DFT results

At the ωB97X-D3(BJ) level, the gas-phase ligand exchange Hf(CH3)F3 + Al(CH3)3 → Hf(CH3)2F2 + Al(CH3)2F shows a Hf–F interatomic distance for the bond that reacts in the first reactant of 1.91 Å, a Mayer bond index for the Hf-F bond that reacts in the first reactant of 0.98, a Hirshfeld atomic charge on hafnium in reactant 1 of 0.97 e, a d(Al–C) of the reacting bond in the second reactant of 1.96 Å, a Mayer bond order (MBO) of the reactive Al–C bond in the second reactant of 1.05 and a Hirshfeld charge on Al in the second reactant of 0.59 e.